First-principles data

We ran r²SCAN+rVV10 with HSE06 band edges on tin(100)/scheelite-structured calcium molybdate (001) and found that its electron barrier height is 0.665 eV.
When hexagonal ordered YTe₀.₂₅Se₀.₇₅ in P6₃/mmc, #194 is calculated with r²SCAN, the heat of formation is -1.91 eV/atom.
When Fd-3m Si(100) on C2/m Ga2O3(100) is calculated with r²SCAN+rVV10, the work of separation per unit area is 1.13 J m⁻², the smallest cross-interface atomic separation is 1.69 Å and the interface dipole (ID) is 0.402 eV.
When an osmium/SiGe(110) Schottky junction is calculated with r²SCAN with HSE06 band edges, the electron barrier height is 0.538 eV and the hole barrier height is 0.496 eV.
We ran r²SCAN+rVV10 on orthorhombic calcium stannate (001) with a cubic silver(110) overlayer, lattice match 2 (remark: this method failed a lab check: work of separation) and found that its work of separation per unit area is 1.08 J m⁻².
We ran r²SCAN+rVV10 on hexagonal Zr₂N₂S(0001) with a cubic titanium nitride (100) overlayer and found that its smallest cross-interface atomic separation is 2.08 Å and its interface dipole (ID) is -1.36 eV.
When MoSTe/molybdenum disulfide bilayer is calculated with HSE06 with r²SCAN's spin-orbit shift, the calculated E_g(MoS₂) is 2.07 eV and the calculated E_g(MoSTe) is 1.49 eV.
When Pbca PdSe2(001) on Fm-3m CaS(100) is calculated with r²SCAN+rVV10 with HSE06 band edges, the hole barrier from PdSe₂ into CaS is 0.626 eV.
We ran r²SCAN+rVV10 with HSE06 band edges on tin monosulfide/WTeSe bilayer (remark: this method failed a lab check: barrier for holes) and found that its hole barrier from WTeSe into SnS is -0.256 eV.
We ran HSE06 + SOC on the junction between InGaN (In fraction 0.1875) and In₀.₂₅Al₀.₆₈₇₅Ga₀.₀₆₂₅N grown on GaN(0001) and found that its calculated E_g(In₀.₂₅Al₀.₆₈₇₅Ga₀.₀₆₂₅N) is 3.50 eV.
When cubic SrN₂O₆(100) with a cubic gold(100) overlayer, lattice match 2 is calculated with r²SCAN+rVV10, the smallest cross-interface atomic separation is 2.48 Å and the interface dipole (ID) is 0.0798 eV.
When cubic yttrium oxide (110) with a cubic magnesium sulfide (100) overlayer is calculated with r²SCAN+rVV10, the work of separation per unit area is 0.771 J m⁻², the smallest cross-interface atomic separation is 2.01 Å and the interface dipole (ID) is 1.34 eV.
When Ag(111) on BaSO4(001) (baryte structure) is calculated with r²SCAN+rVV10, the interfacial separation is 2.43 Å.
We ran r²SCAN+rVV10 on tetragonal tin dioxide (110) with a tetragonal Ca₄Sb₂O(001) overlayer and found that its work of separation per unit area is 1.11 J m⁻², its smallest cross-interface atomic separation is 2.24 Å and its interface dipole (ID) is -1.42 eV.
We ran r²SCAN on BaCuScTe3 in Cmcm and found that its cell volume per atom is 29.6 Å3/atom.
We ran r²SCAN+rVV10 with HSE06 band edges on a cubic tantalum nitride (100) contact on tetragonal silver indium telluride (110), lattice match 2 (remark: this method failed a lab check: a barrier's change between two metals on one substrate) and found that its electron barrier height is 0.198 eV and its hole barrier height is 0.599 eV.
We ran r²SCAN on Zr3NbC4 in Pm-3m and found that its bulk modulus B_0 is 250 GPa.
We ran r²SCAN on BeSe in P63/mmc and found that its mass density is 4.92 g/cm3, its energy above the lowest-energy combination of other phases is 565 meV per atom and its E_coh is 3.54 eV/atom. In the lab, BeSe (F-43m) shows a cohesive energy of 725 kJ/mol, or 3.76 eV per atom (heats of formation). In the lab, BeSe (zincblende, F-43m) shows a density of 4.32 g/cm³ (calculated density).
When tetragonal CuBSe₂(101) with a tetragonal V₃B₂(201) overlayer, lattice match 2 is calculated with r²SCAN+rVV10, the smallest cross-interface atomic separation is 1.99 Å and the interface dipole (ID) is 0.468 eV.
We ran HSE06 with r²SCAN's spin-orbit shift on yttrium oxyiodide/Mo₀.₂₅W₀.₇₅Te₂ bilayer and found that its calculated E_g(Mo₀.₂₅W₀.₇₅Te₂) is 1.22 eV and its calculated E_g(YOI) is 4.44 eV.
When monoclinic CuNbTe₂ (copper niobium telluride) in P2₁/m, #11 is calculated with r²SCAN, the bulk modulus B_0 is 70 GPa.
We ran r²SCAN+rVV10 with HSE06 band edges on orthorhombic iron diarsenide (010) on top of orthorhombic MgTe₂O₅(110) and found that its hole barrier from FeAs₂ into MgTe₂O₅ is -0.0577 eV and its electron barrier from MgTe₂O₅ into FeAs₂ is -2.01 eV.
We ran r²SCAN+rVV10 on trigonal silica(011̄1) with a cubic ErAuSn(110) overlayer and found that its work of separation per unit area is 1.81 J m⁻², its smallest cross-interface atomic separation is 2.10 Å and its interface dipole (ID) is 0.0157 eV.
When cubic indium antimonide (110) on top of orthorhombic aluminum tantalate (010) is calculated with r²SCAN+rVV10 with HSE06 band edges, the hole barrier from InSb into AlTaO₄ is 2.96 eV and the electron barrier from AlTaO₄ into InSb is -1.94 eV.